bare Ru(0001) slab, reaction AlH3(NMe3) → AlH2(NMe3)* + H* (AlH3(NMe3) = trihydrido(trimethylamine)aluminium) at a full inhibitor layer of (dimethylamino)trimethylsilane (bound by SiMe3(NMe2) → SiC5H14N* + ½ H2; 1.9 per nm²), less one molecule per cell,, in-plane cell area 1.57 nm², pressure of the gas 10 Pa; transition-state theory on rev-vdW-DF2//r2SCAN+rVV10 (remark: not checked against measurements; an unconfirmed saddle; assumes that the H is carried off; with estimated vibrations); log10 of the net rate per site in s⁻¹, ignoring competing reactions (150 °C) 4.4; log10 of the net rate per site in s⁻¹, ignoring competing reactions (250 °C) 4.4; log10 of the net rate per site in s⁻¹, ignoring competing reactions (350 °C) 4.3
bare Pt(111) slab, reaction MoO2(acac)2 → C10H13MoO6* + H* (by C-H scission; MoO2(acac)2 = bis(acetylacetonato)dioxomolybdenum), in-plane cell area 1.67 nm², pressure of the gas 10 Pa; transition-state theory on optB88-vdW//r2SCAN+rVV10 (remark: r2SCAN+rVV10 missed its lab check on sticking probabilities; its electronic state is in doubt); Arrhenius activation energy of the reaction from the adsorbed state (250 °C) 0.64 eV; log10 of the rate constant of the reaction from the adsorbed state in s⁻¹ (250 °C) 9.2; log10 of the reverse rate constant in s⁻¹ (250 °C) 3.0; log10 of the reaction probability per collision (250 °C) 0.0
bare W(110) slab, MoO2Br2 adsorbed on a full inhibitor layer of aniline (bound by aniline → C6H6N* + ½ H2; 2.7 per nm²), less one molecule per cell,, surface cell area 1.48 nm²; optB88-vdW//r2SCAN+rVV10 (remark: not checked against measurements); molecular adsorption energy (negative if bound) -5.31 eV
bare Rh(111), reaction [C4H9S]* + MoO2Cl2 → Cl* + [C4H9S]MoO2Cl at a full inhibitor layer of butanethiol (bound by BuSH → C4H9S* + ½ H2; 7.0 per nm²), 0.99 nm² cell, gas at 10 Pa; transition-state theory on rev-vdW-DF2//r2SCAN+rVV10 (remark: not checked against measurements; a lower path may exist; an inhibitor lifts off the surface, over an unknown barrier; from a constrained structure, not a true saddle; includes a rearrangement of the surface; its electronic state is in doubt; r2SCAN+rVV10's magnetism here may be an artefact; the final products' energy is unknown; with estimated vibrations); log10 of the net rate per site in s⁻¹, ignoring competing reactions (250 °C) -46.2; log10 of the net rate per site in s⁻¹, ignoring competing reactions (400 °C) -36.0; log10 of the net rate per site in s⁻¹, ignoring competing reactions (550 °C) -29.4
dimerized Si(100)-(2×1) slab bearing one NH2 per dimer along one side of the row and one H per dimer along the other, tetrakis(ethylmethylamido)hafnium adsorbed, surface cell area 1.18 nm²; transition-state theory on rev-vdW-DF2//r2SCAN+rVV10 (remark: not checked against measurements; crowded by its periodic images); log10 of the rate constant of molecular desorption in s⁻¹ (150 °C) 12.2
H-covered Si0.5Ge0.5(100)-(2×1) in which both atoms of every dimer carry one H each, reaction Si3H8 → SiH(SiH3)2* + H* (opening one of the surface's Si-Ge bonds), in-plane cell area 1.22 nm², pressure of the gas 10 Pa; transition-state theory on ωB97M-V//r2SCAN+rVV10 (remark: r2SCAN+rVV10 missed its lab check on sticking probabilities; one random arrangement of the alloy; with estimated vibrations); log10 of the net rate per site in s⁻¹, ignoring competing reactions (150 °C) -19.4; log10 of the net rate per site in s⁻¹, ignoring competing reactions (250 °C) -15.6; log10 of the net rate per site in s⁻¹, ignoring competing reactions (350 °C) -13.0; log10 of the net rate per site in s⁻¹, ignoring competing reactions (450 °C) -11.2
amorphous HfO2 film surface with an areal OH density of 6.7/nm², reaction [C3H3N2]H* + Hf(NMe2)4 → [C3H3N2]Hf(NMe2)3* + HNMe2 (Hf(NMe2)4 = tetrakis(dimethylamido)hafnium) at a full inhibitor layer of imidazole (bound by imidazole + OH* → C3H3N2* + H2O; 3.3 per nm²), less one molecule per cell,, surface cell area 1.19 nm²; rev-vdW-DF2//r2SCAN+rVV10 (remark: not checked against measurements; one patch of a glass that a learned potential made; other bonds change too); reaction energy (from the separated reactants to the adsorbed products) -1.99 eV; reaction energy (from the separated reactants to the separated products) -1.61 eV
methylated amorphous SiO2 as a model for SiOCH, with 2.8 Si–CH3 nm⁻² and 1.4 OH nm⁻², reaction O-H* + CCTBA → O-Co2(CO)6(C6H10·H)* (CCTBA = dicobalt hexacarbonyl tert-butylacetylene), surface cell area 1.45 nm²; ωB97M-V//r2SCAN+rVV10 (remark: r2SCAN+rVV10 missed its lab check on barriers; a lower path may exist; its electronic state is in doubt; one patch of a glass that a learned potential made; the slab may have a lower form); activation barrier (from the adsorbed state) 2.51 eV; transition-state energy (relative to the separated reactants) 1.69 eV